[r2SCAN ΔSCF on r2SCAN+rVV10 geometries] TiO₂(001) (anatase, hydroxylated, terminal OH at 4.7 nm⁻²), Ti atom (in C9H24N3Ti; bonded to 3 N, and to O of the surface) of the adsorbed product of the step O-H* + Ti(NEtMe)4 → O-Ti(NEtMe)3* + HNEtMe, adsorbed at a surface density of 0.78 × 10¹⁴ per cm² (remark: its lab check passed, but had no case like this; the real surface's full reconstruction is left out; its calibration, in a metal, may not carry over; the product may have lower forms; less sure for a transition metal in a compound): EB(Ti 2p3/2) (adsorbate-free surface E_vac = 0, calibrated to one experimental line) = 460.89 eV
[PBEsol ΔSCF on r2SCAN geometries] HfSiO4 in I41/amd, Al on Si's site next to Al on Si's site, charge 0, atom: O with 1 O at 1.49 Å, 1 Al at 1.85 Å and 1 Hf at 2.12 Å, 1.9 Å from the defect (remark: such values missed their lab check; less sure, as charge may have moved towards the hole): O 1s core-level shift relative to the perfect crystal = 2.17 eV
[r2SCAN+rVV10] borosilicate glass with four B to 15 Si (modelled as Si30B8O72), reaction Si-O + H2 → Si-H + H-O of one molecule with one Si-O bond, at one 1.62 Å bond picked for a low transition state, with the attacked Si bonded to 4 O, and the leaving O to 1 B and 1 Si at an angle of 136° to the bond (remark: barely checked against measurements; the glass is a bond-switching model; probably about 0.2 eV too low, to judge by coupled cluster on molecules): saddle-point energy (isolated molecule + pristine glass taken as zero) = 2.28 eV, barrier height from the molecule's lowest-energy configuration adjacent to the bond = 2.40 eV
[DFT-r2SCAN] tetragonal niobium phosphide (NbP) in I4₁md, No. 109, free-standing (100) nanofilm (thickness 0.67 nm), slab of 4 atomic layers, ordered N adlayer (2.6 atoms/nm²) on the top surface (remark: magnetic here, unlike the bulk, perhaps spuriously): perpendicular offset Δz of N above the highest-lying atom of the film = 0.94 angstrom, shortest N(ads)–Nb interatomic distance = 1.91 angstrom
[r2SCAN on HSE06 geometries] aluminum nitride (AlN), complex of a Ge atom occupying an Al lattice site and a missing Al atom (Ge_Al–v_Al), charge -1, spin 1/2, about Cs symmetry, nucleus: N with 4 Al at 1.89 to 1.91 Å, 2.87 Å from the atom with the most spin (remark: in a test radical the isotropic part was over 25% off the all-electron value): isotropic part of the nitrogen-14 hyperfine tensor = 4.83 MHz, ¹⁴N anisotropic hyperfine constant b (A∥ = a + 2b) = 2.21 MHz
[binary-encounter-Bethe (BEB) theory on G0W0 levels//ωB97X-D3(BJ)] gaseous IF5, name: iodine pentafluoride (remark: not checked against measurements): electron collisional ionisation rate coefficient in a Maxwellian plasma with kT_e = 2 eV = 2.3e-17 m³/s, electron collisional ionisation rate coefficient in a Maxwellian plasma with kT_e = 3 eV = 4e-16 m³/s, electron collisional ionisation rate coefficient in a Maxwellian plasma with kT_e = 5 eV = 4.7e-15 m³/s, electron collisional ionisation rate coefficient in a Maxwellian plasma with kT_e = 10 eV = 3.9e-14 m³/s
[rev-vdW-DF2] H in-diffusion at Co/Si-terminated CoSi₂(110), most weakly bound H adatom at a coverage of 9.9 atoms/nm² (8 per cell), the rest remaining adsorbed, from its most stable surface site to its most stable subsurface site within 2.15 Å of the surface (remark: not checked against measurements; metastable, as a structure with another adatom moved lies lower; rough, as the saddle is mainly a motion of other atoms; the saddle leads to a state with another adatom moved): ΔE_ZPE (transition state minus initial state) = -0.04 eV, frequency factor at 300 °C = 1.1e+13 s⁻¹
[rev-vdW-DF2] clean Au(111), ordered monolayer of the thiol C6H5F9S (R-SH → RS* + ½ H2, R = 1H,1H,2H,2H-perfluorohexyl), coverage 3.43 molecules nm⁻², 1 per surface cell (remark: not checked against measurements; without the metal adatoms that real thiolates bind; without the herringbone reconstruction): ΔE_rxn per molecule (vs uncoated surface + gas, negative if favourable) = -1.02 eV, reaction energy per unit area relative to the uncoated surface and gas-phase molecules (negative = favorable) = -3.5 eV/nm²
[HISS] one added water molecule (whole or as two hydroxyls) in amorphous In-Ga-Zn oxide (In:Ga:Zn = 1:2:1), Fermi level at the conduction band minimum, against water vapour (remark: a learned potential made the glass; not checked against measurements, and a related check on crystals missed; without dispersion): σ(E_f) over sites next to voids, two-hydroxyl form, q = 0 = 0.42 eV
[DFT-HSE06] zinc oxide (ZnO), Co atom occupying a Zn lattice site (Co_Zn), net spin moment: 4 μB for charge +1, 3 μB for charge 0 (remark: such energies were too low in their lab check): Eem for electron capture at q = +1 (vertical, if radiative) = 0.57 eV, optical ionization energy (vertical) for electron detrapping from charge 0 = 2.32 eV, vertical luminescence energy for valence-band hole capture, initial defect charge 0 = 0.22 eV, vertical hole photoionization energy of the defect in charge state +1 = 1.98 eV
[r2SCAN+rVV10] a-SiO₂ (4.1 F/nm²), N atom (bonded to 2 C and Mo) of intact adsorbed Mo(NtBu)2(NMe2)2, adsorbed at a surface density of 0.69 × 10¹⁴ per cm² (remark: one small patch, and a learned potential made the glass; the surface is metastable, as it has a lower form): shortest N-C bond distance = 1.45 angstrom, longest N–C bond length = 1.46 angstrom, N-Mo bond distance = 1.95 angstrom, perpendicular height above the outermost heavy atom of the adsorbate-free substrate = 0.2 angstrom
[DFT-r2SCAN] cubic yttrium oxide in Ia3̄, No. 206, Sb atom occupying an Y lattice site (Sb_Y), 6-fold O-coordinated Y site, mean distance 2.28 Å, total magnetic moment 0 μB for q = 0 and 1 μB for q = -1, metastable configuration for q = -1 (remark: one charge is never the lowest (negative U); the host also self-traps holes; from an extrapolated curve; such barriers missed their lab check, and real ones can be far lower): Marcus barrier for hole capture in charge state -1 = 0.84 eV
[PBEsol ΔSCF on r2SCAN+rVV10 geometries] bare InP(110), surface In atom (bonded to 3 P, and to C of the adsorbate; level with the adsorbate-free surface's top heavy atom) beside the adsorbed product of the step AlMe3 → AlMe2* + Me*, coverage 0.68 per nm² (remark: its lab check passed, but had no case like this; its calibration, in a metal, may not carry over; the product may have lower forms): EB(In 3d5/2) (adsorbate-free surface E_vac = 0, calibrated to one experimental line) = 448.85 eV
[r2SCAN+rVV10] near-interface V_O, amorphous Al₂O₃ on 1L MoS₂, interface 2, 2.8 Å into a-Al₂O₃, site CN = 3 (Al), εF at VBM of ML-MoS₂, μ set by the O₂ molecule (remark: one site in one model; includes a wider rearrangement of the stack; not checked against measurements): ΔEf, charge state +1 = 4.34 eV, ΔEf, charge state 0 = 6.42 eV
[LC-ωPBE-D3(BJ)/SMD//B3LYP-D4] Al–P bond cleavage in AlCl₂(H₂O)-PH₂ (a cluster model of AlP) by HBr in aqueous solution, with 3 extra waters treated explicitly, 1 mol L⁻¹ preassembled etchant, metal first coordinates the incoming group (remark: this method missed its lab check; includes the metal's uptake of water; the metal may hold too few waters): free energy of the pre-reaction complex with respect to the isolated reactants at 25 °C = 5.1 kJ/mol, ΔG‡ of the first step (H transfer) measured from the separated reactants at 25 °C = 19.3 kJ/mol, ΔG_rel of the first intermediate vs. separated reactants, bond still intact, metal without any new group except water, 25 °C = -95.4 kJ/mol, Gibbs free energy change ΔG on going from the separated reactants to the second TS (Al–Br bond formation) at 25 °C = -51.0 kJ/mol, ΔG(IM2) relative to isolated reactants (bond unbroken, new metal-bound group other than H₂O, T = 25 °C) = -71.1 kJ/mol, ΔG‡ for Al-P bond cleavage via TS3 measured from the separated reactants at 25 °C = -61.3 kJ/mol
[PW6B95-D3(BJ)//ωB97X-D3(BJ)] the gas-phase protolysis TaBr5 + CH3CH2OH → Ta(CH3CH2O)Br4 + HBr (remark: the same calculation in ωB97M-V missed its lab check on activation energies): activation enthalpy at 298 K relative to the separated reactants on the singlet surface = -9.9 kJ/mol
[PBEsol on HSE06 geometries] zinc-blende GaAs in F-43m, Ga on As's site next to S on As's site, charge +1, spin 1, about Cs symmetry, nucleus: Ga with 1 Ga at 2.39 Å, 2 As at 2.47 Å and 1 S at 2.50 Å, 2.39 Å from the atom with the most spin (remark: the ground state is unsure; the isotropic part lacks core polarization): gallium-69 contact hyperfine constant = -52.1 MHz, ⁶⁹Ga anisotropic hyperfine parameter b (A∥ = a + 2b) = 1.59 MHz
[RPBE] Mn diffusion along the coincidence interface of Cu(111) with N-terminated wurtzite AlN(000-1), near-coincidence 13:9 cell, rotated through 13.9°, AlN layer under -2.2% and -2.2% in-plane strain (remark: the same calculation in r2SCAN missed its lab check; an idealized interface; may depend on the cell's width; the cell's two interfaces act on each other across the thin layer): energy penalty for Mn as an interstitial or interstitialcy relative to its most stable state there = 0.39 eV
[PBE0-D3(BJ)/SMD//B3LYP-D4] transformation of H₂O₂ plus Si(OH)(NHSiH₃)₃ into SiH₃(NH₂) plus Si(OH)(OOH)(NHSiH₃)₂ under aqueous conditions, undissociated solutes at 1 mol L⁻¹ in pure water, no explicit solvent molecules (remark: checked against only a few measurements): Gibbs free energy of reaction at 25 °C = -10.7 kJ/mol
[DFT-r2SCAN] an O vacancy near the interface of ZrO2/SiO2 on Si(001), 1.8 Å into the amorphous ZrO2 from interface 3, the second interface of SiO2 with ZrO2, at a site bonded to 3 Zr, Fermi level at the VBM of Si, against O2 molecules (remark: one site in one model; not checked against measurements): ΔEf, charge state +1 = 5.69 eV, ΔEf, charge state 0 = 6.71 eV
[RPBE] carbon diffusion along the CSL heterointerface of Ru(0001) and N-terminated TiN(111), near-coincidence 16:13 cell, rotated through 13.9°, TiN layer under 0.3% and 0.3% in-plane strain (remark: the same calculation in r2SCAN missed its lab check; an idealized interface): interstitial C migration energy along [21̄1̄0] = 1.24 eV, interstitial C migration energy along [011̄0] = 1.24 eV
[RPBE + harmonic transition-state theory on rescaled r2SCAN geometries and vibrations] additional He atom in a-Ru₅₀Ta₅₀, averaged over cells, tunneling neglected (remark: not checked against measurements; a site's energy may be too low, if the glass itself settled; for H in metallic glasses such barriers are mostly above the measured ones; a learned potential made the glass; may be off by several orders of magnitude): log10 diff. coeff. (m²/s) at 25 °C = -29.8, log10 diff. coeff. (m²/s) at 100 °C = -25.0, log10 diff. coeff. (m²/s) at 400 °C = -16.6
[LAK on r2SCAN geometries] amorphous In-Ga-O with In:Ga = 1:5, O atom (bonded to 2 In and 2 Ga; 3.97 Å from the defect) at an O vacancy (charge +2; the missing O was bonded to 1 In and 2 Ga; nearest metals Ga at 1.7 Å, Ga at 2.3 Å, In at 2.5 Å, Ga at 3.0 Å and Ga at 3.2 Å) (remark: such values missed their lab check; a learned potential made the glass; the sign means little, as η is near 1): ¹⁷O quadrupolar coupling constant C_Q = 1.93 MHz
[HSE06 on r2SCAN geometries] amorphous Ga-Zn-O with Ga:Zn = 5:1, O atom (bonded to 2 Ga and 1 Zn; 3.14 Å from the defect) at interstitial H (charge +1; as a hydroxyl; nearest metals Ga at 2.4 Å, Ga at 2.4 Å, Ga at 2.8 Å, Zn at 2.9 Å and Ga at 3.0 Å) (remark: such values missed their lab check; a learned potential made the glass): ¹⁷O quadrupolar coupling constant C_Q = 5.65 MHz
[HISS] beta-Si3N4 in P63/m, Al on Si's site next to a vacancy of N, on the N site with 3 Si neighbours at a mean 1.74 Å, net spin 1 μB at charge -1 and 0 μB at charge -2 (remark: the pair isn't bound at some charges): offset ΔQ of the potential energy curve minima for charge states -1 and -2 = 1.54 amu^½ Å, maximum ionic displacement between the -1 and -2 charge states = 0.20 angstrom
[HSE06 on r2SCAN+rVV10 geometries] antiparallel-stacked InTe bilayer (GaSe structure) in AbbA/CbbC stacking, bottom-up stacking notation, uppercase anions (remark: not checked against measurements): valence band maximum with respect to the top-side vacuum level, at 0.12 of the Γ→K distance = -5.465 eV, proportion of the valence-band-edge state localised in layer 1 from the bottom = 50 %, proportion of the valence-band-edge state localised in layer 2 from the bottom = 50 %, EC(Γ) − E_vac,top = -3.756 eV, layer 1 contribution to the CBM (layers counted from the bottom) = 50 %, layer 2 contribution to the CBM (layers counted from the bottom) = 50 %
[LDA on r2SCAN+rVV10 geometries] a free-standing (001) film of 4 cation layers cut from antipolar orthorhombic (Pbca) HfO2, indexed on a 10.0 × 5.2 × 5.0 Å cell, bare (remark: not checked against measurements; it may have no barrier to the lower form; only metastable): surface energy γ (mean of both faces) = 2.0 J m-2, relative energy with the bulk monoclinic (P21/c) phase set to zero = 849.2 meV per cation, unsigned vacuum potential jump ΔV_vac between opposite faces = 0.00 eV
[rev-vdW-DF2] reaction Al(N(CH3)2)2(dmap)* → Al(N(CH3)2)(dmap)* + N(CH3)2* on Al/Cu-terminated η2-CuAl(001) (axes b < c < a), dmap: 1-dimethylamino-2-propoxide (remark: this method puts whole depositions too far uphill): energy change of the surface reaction, each species adsorbed on its own = 0.12 eV
[HISS] silicon (Si), complex of Pt at a substitutional site and interstitial C (Pt_Si–Cᵢ), μ_tot(q = 0) = 0 μB, μ_tot(q = -1) = 1 μB, q = 0 in a metastable atomic configuration (remark: the same atoms are lower as another defect; a lower electronic state was found; such values missed their lab check): Franck–Condon relaxation energy in charge state 0 after a vertical transition from charge state -1 = 0.41 eV, Huang–Rhys factor on the q = 0 potential energy surface, starting from the q = -1 structure = 18, ħΩ (charge 0, 0/-1 configuration coordinate) = 22 meV, Franck–Condon relaxation energy in charge state -1 after a vertical transition from charge state 0 = 0.48 eV, Huang–Rhys factor on the q = -1 potential energy surface, starting from the q = 0 structure = 21, ħΩ (charge -1, 0/-1 configuration coordinate) = 23 meV
[DFT-PBEsol] W diffusion along the Σ5 (001) twist grain boundary in bcc Mo (remark: the same calculation in r2SCAN missed its lab check): sum of migration energy along [310] and any defect formation energy = 2.64 eV, sum of migration energy along [1̄30] and any defect formation energy = 2.64 eV, activation energy in the easiest direction minus the bulk value = -1.83 eV, ΔQ + E_seg for the direction of lowest activation energy, with ΔQ = Qgb − Q_bulk = -1.80 eV
[HISS] interstitial O near the interface of amorphous HfO2 on amorphous Al2O3, 0.9 Å into the amorphous HfO2 from interface 1, bonded to 1 Hf + 1 O at charge +2, bonded to 2 Al + 1 Hf at charge -2 (remark: one site in one model; a metastable level in HSE06; not converged with the cell's size; its depth differs with its charge; the same calculation in HSE06 missed its lab check): ε(-1/-2) − E_VBM, a-HfO₂ = 1.61 eV
[r2SCAN+rVV10 on rev-vdW-DF2 geometries] bare TiN(100) surface, ordered monolayer of the alkyne C12H5F17 (R-C≡CH → RCC* + ½ H2, R = 1H,1H,2H,2H-perfluorodecyl), coverage 2.8 molecules nm⁻², 1 per surface cell (remark: this kind of calculation missed its lab check; such changes were mostly too negative): change in work function after coating (Δφ) = 1.65 eV